Computed values

With DFT-PBEsol, we obtain for trigonal AlYN2 (No. 156) a length of lattice vector a of 3.462 Å, a cell parameter along the c axis of 5.433 Å, a ρ_calc of 4.237 g/cm3, an average nearest-neighbor distance of 1.978 Å, a minimum distance from Al to its nearest neighbors of 1.858 Å and a maximum first-shell bond length around aluminum of 2.056 Å.
With DFT-r2SCAN, we obtain for hcp Tc (P63/mmc) a DOS within ~0.2 eV of EF of 0.910 states/eV per atom and a ⟨vF⟩ of 5.331 10⁵ m/s.
With PBEsol on HSE06 bands + SOC, we obtain for tetragonal AlBP2 (No. 115) a 300 K electron mobility averaged over x, y and z of 250.1 cm²/(V s), a μn (⊥ c, T = 300 K) of 220.1 cm²/(V s), a c-axis electron mobility μn (300 K) of 310.3 cm²/(V s), a longitudinal electron mobility (parallel to stress, 300 K) of 220.1 cm²/(V s), a mean transverse electron mobility (⊥ to the loading axis, 300 K) of 265.2 cm²/(V s) and a basal-plane hole mobility at room temperature of 405.0 cm²/(V s).
Calculations on rhombohedral Ca2AsBr (No. 166) with DFT-PBEsol yield a hole conductivity effective mass (directional harmonic mean) of 0.542 m_0, a Hill shear modulus of 21.20 GPa, a Young's modulus (Voigt–Reuss–Hill average) of 52.90 GPa, an elastic constant C11 of 71.61 GPa and an elastic constant C12 of 22.18 GPa.